First-principles data

Q: What does ωB97M-V//ωB97X-D3(BJ) give for the gas-phase dissociation GeCl2(thf)⁺ → GeCl2 + THF⁺ (thf: tetrahydrofuran) (remark: not checked against measurements)?
A: The energy of dissociation at 0 K is 1.59 eV.

Task: estimate the rev-vdW-DF2 result for a single ruthenium atom substituted into the rhodium lattice 3.7 Å beneath the (100) face.
Answer: h_Ru above the clean-surface top atomic plane -3.74 Å, Ru displacement from the ideal lattice site 0.01 Å, Ru–Rh NN distance 2.68 Å, net charge on ruthenium (Bader partitioning) 0.21 e and maximum host-atom displacement Δr$_{max}$ 0.02 Å

Q: What does rev-vdW-DF2 give for the reaction CHCHC(C(C)(CH))CHCHC* → CHCHCCHCHC* + CHCC* on Ru(10-11) (remark: this method missed its lab check)?
A: The activation energy from the adsorbed reactant is 1.02 eV.

Task: estimate the HSE06 result for Cu$_{Ga}$ in zinc-blende GaP (F$\bar{4}$3m) (lowest-energy structure taken separately for each charge) (remark: not checked against measurements).
Answer: ΔE^f (q = 0, hydrostatic, ΔV/V$_0$ = -1.5%) -39 meV, ΔE^f (q = 0, hydrostatic, ΔV/V$_0$ = +1.5%) 35 meV, formation energy relative to the unstrained crystal at -2% biaxial strain in the (001) plane, most stable orientation, defect charge 0 -215 meV, formation energy relative to the unstrained crystal at +2% biaxial strain in the (001) plane, most stable orientation, defect charge 0 -22 meV, change in defect formation energy at -1% strain under uniaxial stress along [110] for charge state 0, most favorable orientation -35 meV and change in defect formation energy at +1% strain under uniaxial stress along [110] for charge state 0, most favorable orientation -36 meV

Q: What does PBEsol on r2SCAN geometries give for slip on (001) with slip vector [010] in Ag$_3$Sn (Pmmn) (1.70 Å separation of the atomic planes across the slip cut, lattice constants a > c > b) (remark: not checked against measurements)?
A: The γ$_{us}$ (normal relaxation only) is 868 mJ/m².

Q: What does rev-vdW-DF2//r2SCAN+rVV10 give for the reaction O-H* + GaCl3 → O-GaCl2* + HCl on amorphous Al2O3 with 7.2 OH per nm² (1.11 nm² cell) (remark: r2SCAN+rVV10 missed its lab check on barriers; one patch of a glass that a learned potential made; other bonds change too; the saddle covers only part of the step; the slab has a lower form)?
A: The TS energy relative to separated reactants is -0.66 eV.

Q: What does ωB97M-V with measured sublimation enthalpies and rev-vdW-DF2's formation energy of the solid give for the reaction 3 RhF6(g) + 17/6 Si3H8(g) → Rh3Si4(s) + 9/2 SiF4(g) + 34/3 H2(g) (remark: this method missed its lab check)?
A: The heat of reaction at 298 K (ΔH) is -62.17 eV.

Q: What does scalar-relativistic LDA give for a free pair of neutral titanium and mercury atoms (lowest-energy state found, with respect to the isolated atoms) (remark: not checked against measurements)?
A: The interaction energy at a separation of 2.2 Å is 0.122 eV, the interaction energy at a separation of 2.4 Å is -0.572 eV and the interaction energy at a separation of 2.6 Å is -0.783 eV.

Task: estimate the r2SCAN result for a Zn atom (with a share of the trapped electrons; neighbours O at 1.99, 2.00 and 2.06 Å; nearest metal Ga at 2.43 Å; 1.84 Å from the defect) at an O vacancy (charge 0; the missing O was bonded to 2 Ga and 1 Zn; nearest metals Ga at 1.4 Å, Zn at 1.8 Å, Ga at 2.1 Å, Ga at 3.3 Å and Zn at 3.3 Å) in a-GaZnO (Ga:Zn = 1:1) (remark: not checked against measurements; a learned potential made the glass; with the core hole its sign may differ).
Answer: initial-state Zn 1s core-level shift (CLS) from the mean Zn binding energy in the defect-free film 0.65 eV and initial-state chemical shift of the Zn 1s XPS binding energy from the same atom's defect-free value 0.57 eV

Task: estimate the transition-state theory on ωB97M-V//r2SCAN+rVV10 result for the etch step (*Si)2SiF2 + HF(g) → (*Si)SiF3 + *SiH (HF breaking the Si-Si back bond; once the site has reacted with 1 HF) on Si(100)-(2×1), with one H on each dimer atom (1.18 nm² cell) (remark: r2SCAN+rVV10 missed its lab check on barriers).
Answer: base-10 logarithm of the forward rate per unoccupied site in s⁻¹, from the gas at 1 Torr, 25 °C -20.2, base-10 logarithm of the forward rate per unoccupied site in s⁻¹, from the gas at 1 Torr, 250 °C -10.3, base-10 logarithm of the forward rate per unoccupied site in s⁻¹, from the gas at 1 Torr, 600 °C -4.9, log10 of the rate constant (s⁻¹) from the adsorbed state at 25 °C -14.9 and log10 of the rate constant (s⁻¹) from the adsorbed state at 250 °C -3.4

Q: What does PBEsol give for a 6-atom Cu cluster on bare Ti-terminated TiN(111) (most stable structure that is 3D or stands on the surface) (remark: the slab's magnetism may be an artefact)?
A: The shortest Cu-Cu distance in the cluster is 2.35 Å, the min. distance to a surface titanium atom is 2.49 Å, the net atomic charge summed over the cluster, Bader method is -2.75 e, the m$_s$ of the cluster (Hirshfeld, net) is 0.0 μB and the metal–support adhesion energy of the whole cluster, with the free cluster held in its adsorbed shape (positive if bound) is 12.14 eV.

Task: estimate the r2SCAN+rVV10 result for the reaction HfCl4 → HfCl3* + Cl* at a full inhibitor layer of butylamine (bound by BuNH2 → C4H10N* + ½ H2; 6.1 per nm²) on bare (110) face of tungsten (1.48 nm² periodic slab model) (remark: not checked against measurements).
Answer: energy change of reaction from isolated reactants to adsorbed products 1.39 eV

Task: estimate the transition-state theory on ωB97M-V//PBE0-D3(BJ) result for the gas-phase reaction SiH3Ph → SiH2 + C6H6 (remark: not checked against measurements).
Answer: lg(k∞/s⁻¹) at T = 200 °C -17.5, lg(k∞/s⁻¹) at T = 300 °C -12.0 and lg(k∞/s⁻¹) at T = 400 °C -8.1

Q: What does transition-state theory on optB88-vdW//r2SCAN+rVV10 give for the reaction Mo(NtBu)2(NMe2)* + H2 → MoH(NtBu)2* + HNMe2 on methylated amorphous SiO2 (a model of SiOCH), with 2.8 Si-CH3 and 1.4 OH per nm², carrying the product of O-H* + Mo(NtBu)2(NMe2)2 → O-Mo(NtBu)2(NMe2)* + HNMe2 (surface cell area 1.45 nm², p = 10 Pa) (remark: not checked against measurements; one patch of a glass that a learned potential made; the reference surface relaxed to a lower form; the slab may have a lower form)?
A: The log10 of the net turnover frequency in s⁻¹ at 150 °C, neglecting competing reactions is -13.3, the log10 of the net turnover frequency in s⁻¹ at 250 °C, neglecting competing reactions is -10.3, the log10 of the net turnover frequency in s⁻¹ at 350 °C, neglecting competing reactions is -8.2 and the log10 of the net turnover frequency in s⁻¹ at 450 °C, neglecting competing reactions is -6.7.

Q: What does RPBE on rescaled r2SCAN geometries give for cleavage along a (111) plane doped with W at Cu sites in Cu (Fm$\bar{3}$m) (Γ_W = 4.52 nm⁻² (1 per 4 primitive 2D cells), cell charge q = 0, cleaved between atomic planes spaced by 2.06 Å) (remark: not checked against measurements)?
A: The relaxed W$_{sep}$ (total for the two surfaces) is 2.58 J/m2.

Q: What does RPBE on r2SCAN+rVV10 geometries give for Ta adatom on freestanding 1H-MoS$_2$ (monolayer) with one Mo atom substituted by Nb (remark: not checked against measurements; a trap on the path costs more to leave; assumes that the spin changes freely)?
A: The permeation barrier across the sheet, referenced to the landing site is 1.81 eV.

Task: estimate the RPBE//rev-vdW-DF2 result for WAl$_5$ (10$\bar{1}$1) (P6$_3$22) (outer planes as cut: Al/Al/Al/Al at depths of 0.0/0.3/0.6/0.9 Å, number 2 by rising energy of 2 such terminations, which differ deeper down) (remark: not checked against measurements).
Answer: electron work function 4.51 eV

Q: What does DD-PBE0 on HSE06 geometries give for Fe$_{Ga}$ in wurtzite GaN (charge 0, spin 5/2, about C3v symmetry, nucleus: Ga with 4 N at 1.95 to 1.96 Å, 5.18 Å from the atom with the most spin) (remark: the isotropic part lacks core polarization)?
A: The ⁶⁹Ga isotropic hyperfine coupling is -0.73 MHz and the b(⁶⁹Ga) (axial hf term, A∥ = a + 2b) is 0.11 MHz.

Q: What does DD-PBE0 on HSE06 geometries give for a nearest-neighbor O$_{i}$–O$_{i}$ pair in cubic In$_2$O$_3$ (charge state +1, total spin 1/2, approximate point group C1)?
A: The N↑ − N↓ summed over all In atoms is 0.00 electrons and the N↑ − N↓ summed over all O atoms is 1.00 electrons.

Q: What does ωB97M-V//PBE0-D3(BJ) give for the gas-phase reaction Mo(NEt2)4 → MoH(NEt2)3 + EtN=CHMe (remark: not checked against measurements; the saddle lies below the separated products; the products need a change of spin)?
A: The enthalpy of activation at 298 K (one step) is 121.9 kJ mol⁻¹, the activation Gibbs energy ΔG‡ at 298 K and 1 bar for a single step is 125 kJ mol⁻¹, the activation Gibbs energy ΔG‡ at 500 K and 1 bar for a single step is 125 kJ mol⁻¹ and the activation Gibbs energy ΔG‡ at 700 K and 1 bar for a single step is 124 kJ mol⁻¹.

Q: What does HSE06 give for hafnium on the indium site with added hydrogen near the interface of a-HfO$_2$ on a-In$_2$O$_3$ (z = 3.0 Å into amorphous In$_2$O$_3$, with z = 0 at interface 1) (remark: one site in one model; includes a wider rearrangement of the stack; not checked against measurements)?
A: The detachment energy of hydrogen as a free atom, with the charge state staying at +3 is 3.62 eV, the binding energy of H relative to a free H atom (positive if bound), Fermi level at the VBM of amorphous In$_2$O$_3$ is 5.91 eV and the energy gain on capture of a free H atom (positive if bound), Fermi level at the centre of the a-In$_2$O$_3$ gap is 4.89 eV.

Q: What does PBE0-D3(BJ)//ωB97X-D3(BJ) give for gaseous S3 (name: trisulfur)?
A: The IP_vert is 9.66 eV.

Q: What does HSE06 on r2SCAN geometries give for an O atom (bonded to 4 In at 2.05 to 2.52 Å) in a-InGaZnO$_4$ at a low density of 4.75 g/cm³ (undefected host, quenched structure no. 1) (remark: such values missed their lab check; a learned potential made the glass; the sign means little, as η is near 1)?
A: The ¹⁷O quadrupole coupling C_Q (eQV_zz/h) is -2.02 MHz.

Q: What does LC-ωPBE-D3(BJ)/SMD//B3LYP-D4 give for the HF-assisted Si(NH$_2$)$_2$F-NHSiH$_3$ + H2O reaction (aqueous Si–N cleavage, silicon nitride cluster model) (3 additional explicit water molecules, 1 M etchant, associative mechanism) (remark: this method missed its lab check; ωB97M-V's Si-N barriers are far below those from measured etch rates)?
A: The overall free-energy barrier ΔG‡ (25 °C, largest climb from the reactants or any earlier minimum) is 29.1 kJ mol⁻¹ and the log10 of the pseudo-first-order Eyring rate constant per bond in s⁻¹ at 25 °C and 1 mol/L etchant is 7.7.

Q: What does B2GP-PLYP-D3(BJ)//ωB97X-D3(BJ) give for gaseous AuMe(CO) (name: carbonyl(methyl)gold) (remark: not checked against measurements)?
A: The IP_vert is 9.62 eV, the adiabatic ionization energy is 9.34 eV, the EA (adiabatic) is 0.06 eV and the vertical photodetachment energy of the anion is 0.75 eV.

Task: estimate the rev-vdW-DF2//r2SCAN+rVV10 result for the etch step *ReF5 + *F → ReF6(g) (the Re is an adatom, and takes F from the terrace) on Re(0001) with 1.0×10¹⁴ F/cm² on its terrace (in-plane supercell area: 1.05 nm2) (remark: not checked against measurements; a higher saddle may lie on the way).
Answer: barrier height 0.99 eV and E$_a$,rev (from the adsorbed products) 0.03 eV

Q: What does PBEsol ΔSCF on HSE06 geometries give for an O atom (bonded to 3 Al at 1.74 to 1.93 Å; 4.2 Å into the amorphous Al2O3 from the interface) in a stack of amorphous Al$_2$O$_3$ capped with amorphous ZrO$_2$ (remark: atoms' shifts narrowly missed their lab check; one small model of the interface; includes this model's interface dipole)?
A: The ΔE$_B$(O 1s) referenced to the average line position inside the a-ZrO$_2$ layer is 0.96 eV, the ΔE$_B$(O 1s, initial state) relative to the amorphous ZrO$_2$ interior mean is -0.22 eV and the final-state part of the O 1s CLS (vs. a-ZrO$_2$ interior mean) is 1.18 eV.

Task: estimate the LAK on r2SCAN geometries result for an O atom (bonded to 1 In, 1 Ga and 2 Zn; 2.97 Å from the defect) at an O vacancy holding one H (charge +1; as H on metal; the missing O was bonded to 1 In and 2 Zn; nearest metals Zn at 1.8 Å, In at 2.0 Å, Zn at 3.0 Å, Zn at 3.1 Å and Ga at 3.1 Å) in amorphous In-Ga-Zn oxide (In:Ga:Zn = 1:1:4) (remark: such values missed their lab check; a learned potential made the glass; the sign means little, as η is near 1).
Answer: ¹⁷O quadrupole coupling C_Q (eQV_zz/h) -1.65 MHz

Q: What does RPBE//rev-vdW-DF2 give for cyclo[CH(SiI)CHCHCHCH]* → C5H5* + SiI* on the Si-terminated IrSi(011) surface (b < a < c) (remark: not checked against measurements; an adsorbate has partly split)?
A: The reaction energy E$_{rxn}$, non-interacting separate adsorbates is 0.13 eV.

Q: What does r2SCAN+rVV10 give for an F atom (bonded to 3 Mo of the surface) of reacted CF2 (split into CF (on Mo) and F (on Mo)) on bare Mo(110) (coverage 0.89 per nm²) (remark: other products may be lower)?
A: The distance from F to the nearest surface Mo atom is 2.14 Å, the max. F-Mo bond length (adsorbate-substrate) is 2.29 Å and the height along the surface normal, measured from the adsorbate-free slab's topmost heavy atom is 1.5 Å.

Task: estimate the PBE0-D3(BJ)//ωB97X-D3(BJ) result for the gas-phase ligand exchange WOF4 + Al(CH3)3 → WO(CH3)F3 + Al(CH3)2F (remark: not checked against measurements).
Answer: enthalpy change from reactants to products at 298 K -63.0 kJ mol⁻¹

Q: What does r2SCAN molecular dynamics give for the recoil ejection of Ge(SH) from the surface of Ge(100)-(2×1), with one SH and one H on each dimer, and every SH on the same side of the row (single trajectory, recoil energy 6.926 eV, whole Ge(SH) group kicked along the outward surface normal, 3 Ge–Ge bonds to the surface, group's Ge atom 2.38 Å below the topmost atom, 1.28 nm² cell, 0 K)?
A: The outward z-displacement of Ge(SH) at time 16.19 fs is 0.560 Å, the outward z-displacement of Ge(SH) at time 31.59 fs is 1.04 Å, the outward z-displacement of Ge(SH) at time 51.39 fs is 1.54 Å, the outward z-displacement of Ge(SH) at time 73.39 fs is 2.01 Å, the outward z-displacement of Ge(SH) at time 101.99 fs is 2.52 Å and the outward z-displacement of Ge(SH) at time 134.12 fs is 3.02 Å.